Simulation summary

Task: estimate the harmonic transition-state theory on rev-vdW-DF2 result for the elementary step CH3NCH2* → CH3NCH* + H* at the Al/Ni-terminated (110) surface of NiAl (remark: this method missed its lab check on barriers).
Answer: 200 °C forward rate constant, log10(k/s⁻¹) 9.9, 300 °C forward rate constant, log10(k/s⁻¹) 10.5, 400 °C forward rate constant, log10(k/s⁻¹) 10.9, common logarithm of the rate constant of the back reaction in s⁻¹ per site, at 300 °C and unit coverages 8.0 and log10 of the reaction probability per gas-surface collision at 300 °C 0.0

Task: estimate the harmonic transition-state theory on RPBE//rev-vdW-DF2 result for the reaction SiHF3* → SiF3* + H* on Ru(0001) (remark: it probably has a faster way to split; no saddle was found on the path; the reactant is unbound in this method, so this means little).
Answer: 200 °C forward rate constant, log10(k/s⁻¹) 13.0, 300 °C forward rate constant, log10(k/s⁻¹) 13.1 and 400 °C forward rate constant, log10(k/s⁻¹) 13.1

Task: estimate the harmonic transition-state theory on optB88-vdW//rev-vdW-DF2 result for the reaction Ti(N(CH3)2)Cp(NH)* → TiCp(NH)* + N(CH3)2* on N/Ti-terminated TiN(100) (remark: the same calculation in rev-vdW-DF2 missed its lab check on barriers).
Answer: 200 °C forward rate constant, log10(k/s⁻¹) -4.9, 300 °C forward rate constant, log10(k/s⁻¹) -1.6, 400 °C forward rate constant, log10(k/s⁻¹) 0.7 and common logarithm of the rate constant of the back reaction in s⁻¹ per site, at 300 °C and unit coverages 7.2

Task: estimate the harmonic transition-state theory on r2SCAN+rVV10//rev-vdW-DF2 result for splitting of chemisorbed Al(CH2CHCH2) into a aluminum adatom and adsorbed CH2CHCH2 on IrAl(110) with a mixed aluminum/iridium termination (remark: the same calculation in rev-vdW-DF2 missed its lab check on barriers).
Answer: 200 °C forward rate constant, log10(k/s⁻¹) 5.3, 300 °C forward rate constant, log10(k/s⁻¹) 6.6, 400 °C forward rate constant, log10(k/s⁻¹) 7.5 and common logarithm of the rate constant of the back reaction in s⁻¹ per site, at 300 °C and unit coverages 5.2

Q: What does harmonic transition-state theory on rev-vdW-DF2 give for the surface reaction MoO2Cl2_ads → MoOCl2_ads + O_ads on Mo(110) with 7.1 × 10¹⁴ cm⁻² of preadsorbed NH (cell cross-section 1.12 nm^2) (remark: this method missed its lab check on clean surfaces' barriers; the layer rearranges into a higher form than its reference, and a lower one may exist; an adsorbed state may be short-lived; it may split as it lands; the layer has a lower arrangement that the search missed; the search may have missed a lower arrangement of the layer; may be too fast, as any rise to the separated fragments isn't counted)?
A: The 200 °C forward rate constant, log10(k/s⁻¹) is 7.6, the 300 °C forward rate constant, log10(k/s⁻¹) is 8.5 and the 400 °C forward rate constant, log10(k/s⁻¹) is 9.1.

Q: What does harmonic transition-state theory on optB88-vdW//rev-vdW-DF2 give for the reaction CH4* → CH3* + H* on Ni-terminated δ-Ni2Si(100) (axes b < a < c) (remark: the same calculation in rev-vdW-DF2 missed its lab check on barriers)?
A: The 200 °C forward rate constant, log10(k/s⁻¹) is 3.6, the 300 °C forward rate constant, log10(k/s⁻¹) is 5.1, the 400 °C forward rate constant, log10(k/s⁻¹) is 6.1, the common logarithm of the rate constant of the back reaction in s⁻¹ per site, at 300 °C and unit coverages is 9.2 and the log10 of the reaction probability per gas-surface collision at 300 °C is -6.4.

Q: What does harmonic transition-state theory on rev-vdW-DF2 give for dissociation of adsorbed cyclo[C(C)CHCHCHCH] into cyclo[C(C)CCHCHCH]* and H* on Rh(211) (remark: this method missed its lab check on barriers)?
A: The 200 °C forward rate constant, log10(k/s⁻¹) is 5.4, the 300 °C forward rate constant, log10(k/s⁻¹) is 6.7, the 400 °C forward rate constant, log10(k/s⁻¹) is 7.7 and the common logarithm of the rate constant of the back reaction in s⁻¹ per site, at 300 °C and unit coverages is 7.7.

Task: estimate the harmonic transition-state theory on rev-vdW-DF2 result for the reaction Ni(dmap)* → Ni(CH3N(CH3)CH2C(CH3)O)* + H* on Ni/Si-terminated NiSi(010) (axes b < a < c) (dmap: 1-dimethylamino-2-propoxide) (remark: this method missed its lab check on barriers; the barrier may be too low, as DFT didn't follow the whole path).
Answer: 200 °C forward rate constant, log10(k/s⁻¹) -1.1, 300 °C forward rate constant, log10(k/s⁻¹) 1.4, 400 °C forward rate constant, log10(k/s⁻¹) 3.2 and common logarithm of the rate constant of the back reaction in s⁻¹ per site, at 300 °C and unit coverages 2.5

Task: estimate the harmonic transition-state theory on rev-vdW-DF2 result for the elementary step NH3(ads) + Br(ads) → NH2(ads) + HBr(ads) on tetragonal MoSi2(112) with Si termination (remark: this method missed its lab check on barriers; a lower minimum lies just before the saddle).
Answer: log10 of the forward rate constant in s⁻¹ at 200 °C, per site at unit coverages 1.9, log10 of the forward rate constant in s⁻¹ at 300 °C, per site at unit coverages 4.0 and log10 of the forward rate constant in s⁻¹ at 400 °C, per site at unit coverages 5.5

Q: What does harmonic transition-state theory on r2SCAN+rVV10//rev-vdW-DF2 give for the transfer of one chlorine atom from adsorbed Mo(NH)Cl4 to the Mo/N-terminated β-Mo2N(001) surface to leave adsorbed Mo(NH)Cl3 (remark: the same calculation in rev-vdW-DF2 missed its lab check on barriers)?
A: The 200 °C forward rate constant, log10(k/s⁻¹) is 10.8, the 300 °C forward rate constant, log10(k/s⁻¹) is 11.2 and the 400 °C forward rate constant, log10(k/s⁻¹) is 11.5.

Q: What does harmonic transition-state theory on RPBE//rev-vdW-DF2 give for Ta(NH)I5* dissociation into TaI5* + NH* on the nitrogen-terminated (10-11) surface of ε-TaN (remark: a pose with a barely broken bond is lower; the path may rise further; the barrier may be far too high, as the path may not begin at the reactant's lowest pose; only an estimate, as no saddle converged; a reactant or product has no intact minimum)?
A: The 200 °C forward rate constant, log10(k/s⁻¹) is 12.9, the 300 °C forward rate constant, log10(k/s⁻¹) is 12.9 and the 400 °C forward rate constant, log10(k/s⁻¹) is 13.0.

Task: estimate the harmonic transition-state theory on RPBE//rev-vdW-DF2 result for CCN* dissociation into CN* and C* on Ir(111).
Answer: 200 °C forward rate constant, log10(k/s⁻¹) -0.8, 300 °C forward rate constant, log10(k/s⁻¹) 1.6, 400 °C forward rate constant, log10(k/s⁻¹) 3.2 and common logarithm of the rate constant of the back reaction in s⁻¹ per site, at 300 °C and unit coverages 5.5

Task: estimate the harmonic transition-state theory on r2SCAN+rVV10//rev-vdW-DF2 result for the surface step CH3N(CH2)CH2CN(CH3)CH3* + O* → CH3N(CH)CH2CN(CH3)CH3* + OH* on the (111) face of nickel (remark: the same calculation in rev-vdW-DF2 missed its lab check on barriers).
Answer: log10 of the forward rate constant in s⁻¹ at 200 °C, per site at unit coverages 1.7, log10 of the forward rate constant in s⁻¹ at 300 °C, per site at unit coverages 3.8, log10 of the forward rate constant in s⁻¹ at 400 °C, per site at unit coverages 5.3 and common logarithm of the rate constant of the back reaction in s⁻¹ per site, at 300 °C and unit coverages 3.8

Q: What does harmonic transition-state theory on optB88-vdW//rev-vdW-DF2 give for Co(CO)2* → Co(CO)* + CO* on Co(0001) (remark: the same calculation in rev-vdW-DF2 missed its lab check on barriers)?
A: The 200 °C forward rate constant, log10(k/s⁻¹) is 10.2, the 300 °C forward rate constant, log10(k/s⁻¹) is 10.7, the 400 °C forward rate constant, log10(k/s⁻¹) is 11.1 and the common logarithm of the rate constant of the back reaction in s⁻¹ per site, at 300 °C and unit coverages is 11.6.

Q: What does harmonic transition-state theory on optB88-vdW//rev-vdW-DF2 give for the reaction CoCl2* + SiH3* → CoCl* + SiH3Cl* on Si-terminated CoSi2(111) (remark: the same calculation in rev-vdW-DF2 missed its lab check on barriers; only an estimate, as no saddle converged; further bonds break past the saddle)?
A: The log10 of the forward rate constant in s⁻¹ at 200 °C, per site at unit coverages is 6.0, the log10 of the forward rate constant in s⁻¹ at 300 °C, per site at unit coverages is 7.0, the log10 of the forward rate constant in s⁻¹ at 400 °C, per site at unit coverages is 7.7 and the common logarithm of the rate constant of the back reaction in s⁻¹ per site, at 300 °C and unit coverages is 11.0.

Task: estimate the harmonic transition-state theory on rev-vdW-DF2 result for SiCl2F* → SiClF* + Cl* on the Si-terminated NbSi2(10-12) surface (remark: this method missed its lab check on barriers).
Answer: 200 °C forward rate constant, log10(k/s⁻¹) 11.1, 300 °C forward rate constant, log10(k/s⁻¹) 11.4, 400 °C forward rate constant, log10(k/s⁻¹) 11.5 and common logarithm of the rate constant of the back reaction in s⁻¹ per site, at 300 °C and unit coverages 8.4

Q: What does harmonic transition-state theory on optB88-vdW//rev-vdW-DF2 give for AlFI* → AlI* + F* on the Al-terminated Al3Ti(110) surface (remark: the same calculation in rev-vdW-DF2 missed its lab check on barriers)?
A: The 200 °C forward rate constant, log10(k/s⁻¹) is 7.0, the 300 °C forward rate constant, log10(k/s⁻¹) is 8.0, the 400 °C forward rate constant, log10(k/s⁻¹) is 8.8 and the common logarithm of the rate constant of the back reaction in s⁻¹ per site, at 300 °C and unit coverages is 11.9.

Q: What does harmonic transition-state theory on optB88-vdW//rev-vdW-DF2 give for SiC* → C* + Si* on the Al-terminated (110) surface of Al3Ta (remark: the same calculation in rev-vdW-DF2 missed its lab check on barriers)?
A: The 200 °C forward rate constant, log10(k/s⁻¹) is -1.2, the 300 °C forward rate constant, log10(k/s⁻¹) is 1.2, the 400 °C forward rate constant, log10(k/s⁻¹) is 2.9 and the common logarithm of the rate constant of the back reaction in s⁻¹ per site, at 300 °C and unit coverages is 12.3.

Q: What does harmonic transition-state theory on r2SCAN+rVV10//rev-vdW-DF2 give for AlCl3* → AlCl2* + Cl* on the Al-terminated RuAl(100) surface (remark: the same calculation in rev-vdW-DF2 missed its lab check on barriers; no saddle was found on the path)?
A: The 200 °C forward rate constant, log10(k/s⁻¹) is 6.6, the 300 °C forward rate constant, log10(k/s⁻¹) is 8.0, the 400 °C forward rate constant, log10(k/s⁻¹) is 8.9, the common logarithm of the rate constant of the back reaction in s⁻¹ per site, at 300 °C and unit coverages is 12.5 and the log10 of the reaction probability per gas-surface collision at 300 °C is 0.0.

Q: What does harmonic transition-state theory on rev-vdW-DF2 give for the elementary step Rh(CH3CH(CH2)CH3)Cl2* + H* → RhCl2* + CH3CH(CH3)CH3* over RhAl(110) with mixed Al/Rh termination (remark: this method missed its lab check on barriers)?
A: The log10 of the forward rate constant in s⁻¹ at 200 °C, per site at unit coverages is 5.3, the log10 of the forward rate constant in s⁻¹ at 300 °C, per site at unit coverages is 6.8, the log10 of the forward rate constant in s⁻¹ at 400 °C, per site at unit coverages is 7.8 and the common logarithm of the rate constant of the back reaction in s⁻¹ per site, at 300 °C and unit coverages is 1.9.